r2SCAN+rVV10 predicts that one CH4 molecule in amorphous-phase As2Se3 (at one cell's lowest site, centred 2.72 Å from the nearest atom of the undisturbed glass, closest contact H to Se 3.02 Å, at rest) (remark: a learned potential made the glass) has a 7th highest harmonic vibrational wavenumber of the guest in the rigid glass of 1300 1/cm, a 8th highest harmonic vibrational wavenumber of the guest in the rigid glass of 1300 1/cm, a 9th highest harmonic vibrational wavenumber of the guest in the rigid glass of 1300 1/cm, a 10th highest harmonic vibrational wavenumber of the guest in the rigid glass of 220 1/cm, a 11th highest harmonic vibrational wavenumber of the guest in the rigid glass of 140 1/cm and a 12th highest harmonic vibrational wavenumber of the guest in the rigid glass of 140 1/cm.
r2SCAN+rVV10 predicts that one H2O molecule in amorphous-phase GeS2 (at one cell's bottleneck, in a ring of 9 Ge and 9 S atoms, centred 2.72 Å from the nearest atom of the undisturbed glass, closest contact H to S 2.31 Å, at the transition state) (remark: a learned potential made the glass; a lower path may be missing) has a 7th highest harmonic vibrational wavenumber of the guest in the rigid glass of 170 1/cm and a 8th highest harmonic vibrational wavenumber of the guest in the rigid glass of 80 1/cm.
r2SCAN+rVV10 predicts that one N2 molecule in amorphous GeO2 (at one cell's lowest site, centred 3.41 Å from the nearest atom of the undisturbed glass, closest contact N to O 3.13 Å, at rest) (remark: a learned potential made the glass) has a highest harmonic eigenfrequency of the guest with the glass immobilised of 2500 1/cm, a 2nd highest harmonic vibrational wavenumber of the guest in the rigid glass of 90 1/cm, a 3rd highest harmonic frequency of the guest (host atoms fixed) of 90 1/cm, a 4th highest harmonic vibrational wavenumber of the guest in the rigid glass of 60 1/cm, a 5th highest harmonic vibrational wavenumber of the guest in the rigid glass of 40 1/cm and a 6th highest harmonic vibrational wavenumber of the guest in the rigid glass of 40 1/cm.
r2SCAN+rVV10 predicts that one H2O molecule in amorphous ZnSnO3 (at one cell's lowest site, centred 1.18 Å from the nearest atom of the undisturbed glass, closest contact H to O 1.39 Å, at rest) (remark: a learned potential made the glass; bonds of the glass change; for the intact gas, which may also react with the glass; the energy may include a settling of the glass) has a highest harmonic eigenfrequency of the guest with the glass immobilised of 3170 1/cm, a 2nd highest harmonic vibrational wavenumber of the guest in the rigid glass of 2080 1/cm, a 3rd highest harmonic frequency of the guest (host atoms fixed) of 1570 1/cm, a 4th highest harmonic vibrational wavenumber of the guest in the rigid glass of 1090 1/cm, a 5th highest harmonic vibrational wavenumber of the guest in the rigid glass of 1010 1/cm and a 6th highest harmonic vibrational wavenumber of the guest in the rigid glass of 930 1/cm.
r2SCAN+rVV10 predicts that one H2O molecule in amorphous-phase TiO2 (at one cell's bottleneck, in a ring of 7 Ti and 7 O atoms, centred 1.6 Å from the nearest atom of the undisturbed glass, closest contact H to O 1.48 Å, at the transition state) (remark: a learned potential made the glass; bonds of the glass change; for the intact gas, which may also react with the glass; a lower path may be missing) has a highest harmonic eigenfrequency of the guest with the glass immobilised of 3060 1/cm, a 2nd highest harmonic vibrational wavenumber of the guest in the rigid glass of 3020 1/cm, a 3rd highest harmonic frequency of the guest (host atoms fixed) of 1600 1/cm, a 4th highest harmonic vibrational wavenumber of the guest in the rigid glass of 940 1/cm, a 5th highest harmonic vibrational wavenumber of the guest in the rigid glass of 770 1/cm and a 6th highest harmonic vibrational wavenumber of the guest in the rigid glass of 710 1/cm.
r2SCAN+rVV10 predicts that one He atom in amorphous-phase La2Si2O7 (at one cell's bottleneck, in a ring of 3 La, 1 Si and 4 O atoms, centred 1.87 Å from the nearest atom of the undisturbed glass, closest contact He to O 2.09 Å, at the transition state) (remark: a learned potential made the glass) has a highest harmonic eigenfrequency of the guest with the glass immobilised of 680 1/cm and a 2nd highest harmonic vibrational wavenumber of the guest in the rigid glass of 570 1/cm.